Q: What does HSE06+rVV10 on r2SCAN+rVV10 geometries give for one In atom on free-standing monolayer h-BN with a single B vacancy (remark: not checked against measurements; leaving the opening costs more)?
A: The trans-sheet penetration energy barrier measured from the as-landed position is 1.13 eV.

Q: What does HSE06 on r2SCAN geometries give for a Ga atom (bonded to 5 O; 2.70 Å from the defect) at an O vacancy holding two H (charge +2; as one H on metal and a hydroxyl; the missing O was bonded to 1 In and 2 Ga; nearest metals Ga at 1.6 Å, Ga at 2.0 Å, In at 2.6 Å, Ga at 3.2 Å and Ga at 3.3 Å) in amorphous In-Ga-Zn-O (In:Ga:Zn = 1:4:1) (remark: such values missed their lab check; a learned potential made the glass)?
A: The ⁷¹Ga quadrupolar coupling constant C_Q is -25.5 MHz.

Task: estimate the r2SCAN-D4//ωB97X-D3(BJ) result for the gas-phase dissociation WF3(NH2) → WF3 + NH2 (remark: not checked against measurements; a ground state's spin is unsure).
Answer: bond strength (BDE, 0 K) 3.70 eV

Q: What does DFT (r2SCAN) give for H interstitial in 1:1:4 (In:Ga:Zn) amorphous In-Ga-Zn oxide (averaged over sites) (remark: a learned potential made the glass; not checked against measurements; the RPA puts such levels lower in energy; some of its traps are shallow in r2SCAN, and may ionise in a larger cell)?
A: The charge-state transition level (+/−) under the CBM is -0.81 eV and the energy of the conduction band minimum relative to the (+1/-1) transition level, after any downhill hop at each charge is -0.82 eV.

Task: estimate the r2SCAN ΔSCF on r2SCAN+rVV10 geometries result for a C atom (in C2H5; bonded to 2 H and C, and to Si of the surface) of reacted AlEt3 (split into C4H10Al (on O) and C2H5 (on Si)) on non-crystalline SiO2 carrying 4.1 OH per nm² of surface (θ = 0.69 nm⁻²) (remark: its lab check passed, but had no case like this; one small patch, and a learned potential made the glass; the surface is metastable, as it has a lower form; other products may be lower).
Answer: C 1s binding energy (referenced to the vacuum level of the adsorbate-free surface, calibrated to one measured line) 289.98 eV

Q: What does DFT (r2SCAN) give for an O atom (bonded to 2 Ga and 1 Zn; 3.48 Å from the defect) at an O vacancy holding one H (charge +1; as H on metal; the missing O was bonded to 2 In and 2 Zn; nearest metals Zn at 1.8 Å, In at 2.2 Å, Zn at 2.6 Å, In at 3.1 Å and Ga at 3.1 Å) in amorphous In-Ga-Zn-O (In:Ga:Zn = 3:1:1) (remark: not checked against measurements; a learned potential made the glass; without the cell's charged background, about 0.2 eV higher per unit of positive charge; with the core hole its sign may differ)?
A: The initial-state O 1s binding energy relative to the average for oxygen in the defect-free film is 0.29 eV and the initial-state O 1s core-level binding energy shift relative to the same atom in the defect-free structure is 0.13 eV.

Task: estimate the optB88-vdW//rev-vdW-DF2 result for the reaction Al(CH3CH(CH2)CH3)2(EtCp)* → Al(CH3CH(CH2)CH3)(EtCp)* + CH3CH(CH2)CH3* on Al/Ir-terminated IrAl(110) (remark: the same calculation in rev-vdW-DF2 missed its lab check; only an estimate, as no saddle converged).
Answer: reaction barrier measured from the adsorbed reactant 0.56 eV and apparent activation barrier, referenced to the gas-phase reactant -2.55 eV

Q: What does hybrid DFT (HSE06) give for the complex formed by substitutional Mg on the Zn site and Zn on the Ga site (Mg_Zn–Zn_Ga) in IGZO [P2/m, #10] (Ga and Zn ordered in rows, charge 0, spin 1/2, about C1 symmetry, nucleus: In with 6 O at 2.16 to 2.21 Å, 4.61 Å from the atom with the most spin)?
A: The CQ(¹¹⁵In) is 144 MHz, the quadrupolar asymmetry parameter ηQ is 0.68 and the ∫(ρ↑ − ρ↓) dV over the atom's Voronoi cell is 0.000 electrons.

Task: estimate the LAK on r2SCAN geometries result for an In atom (bonded to 6 O at 2.10 to 2.41 Å) (the higher in coupling of 2 such) in non-crystalline In-Ga oxide of metal composition In:Ga = 3:1 (defect-free quenched configuration #4) (remark: such values missed their lab check, which had only other elements; a learned potential made the glass).
Answer: quadrupole coupling constant C_Q of ¹¹⁵In 157 MHz

Q: What does DFT (PBEsol) give for the Σ57 (445)[1-10] symmetric tilt grain boundary in CsCl-type NiAl (remark: not checked against measurements)?
A: The interfacial energy of the grain boundary is 1.002 J m-2.

Q: What does hybrid DFT (HSE06) give for substitutional B on the Al site (B_Al) in magnesium aluminate spinel (remark: the host's gap may be too narrow)?
A: The charge-state transition level (+/0) referenced to the VBM is 1.12 eV, the donor ionization energy (+/0) is 6.07 eV, the charge-state transition level (0/2−) referenced to the VBM is 6.86 eV and the charge-state transition level (0/2−) under the CBM is 0.32 eV.

Task: estimate the r2SCAN+rVV10 result for the etch step Br2(g) → Br (near the surface, with no covalent bond to it) + Br (on its neighbour Si), with none of the surface's bonds parted, where Br isn't free, but shares its unpaired electron with Br, 2.9 Å away (the first reaction of Br2 near the Si-Si back bond of (*Si)2(*SiBr)SiBr) on mono-Br-terminated Si(100)-(2×1) (one Br bonded to each dimer atom) (surface area of 1.18 nm² per cell) (remark: a structure isn't fully relaxed; the saddle may be that of another motion).
Answer: ZPE correction to the activation energy from the adsorbed state -0.03 eV and zero-point contribution to the energy of the transition state above the separated reactants -0.02 eV

Task: estimate the PBEsol (partly with r2SCAN force constants) + T-matrix and Boltzmann transport result for substitutional Sb on the Ga site (Sb_Ga) in α-gallium(III) oxide [R-3c, #167] (charge state +2, free-carrier scattering neglected, defect concentration 1 × 10²⁰ cm⁻³, directionally averaged) (remark: the same calculation in r2SCAN missed its lab check on dopants that give free carriers; the defect's scattering is probably a little low).
Answer: phonon thermal conductivity at room temperature with defect-induced force-constant changes but no mass difference 14.5 W/mK

Q: What does r2SCAN with HSE06 band edges give for substitutional F on the O site (F_O) in zinc oxide (remark: a further charge may be stable; this method missed its lab check)?
A: The highest thermodynamically stable charge state is 1 e and the lowest stable charge state q is 0.00 e.

Q: What does r2SCAN on HSE06 geometries give for an O-site vacancy (V_O) in zirconium silicate [I4_1/amd, #141] (charge -1, spin 1/2, about Cs symmetry, nucleus: Zr with 7 O at 2.21 to 2.37 Å, with the most spin)?
A: The ∫(ρ↑ − ρ↓) dV over the atom's Voronoi cell is 0.599 electrons.

Task: estimate the hybrid DFT (HSE06) result for the complex formed by substitutional B on the Si site and substitutional C on the Si site (B_Si–C_Si) in β-silicon nitride (charge +1, spin 1, about Cs symmetry, nucleus: Si with 4 N at 1.73 to 1.75 Å, 3.15 Å from the atom with the most spin, mean of 2 alike) (remark: the isotropic part lacks core polarization).
Answer: ²⁹Si HFC Axx (principal value of smallest magnitude) 2.15 MHz, ²⁹Si A-tensor principal component of second-largest magnitude 3.62 MHz and largest-magnitude principal value of the ²⁹Si hyperfine tensor 3.69 MHz